[r²SCAN] Cu2MnTi3Se8 (space group R-3m): volume = 20.9 Å³ per atom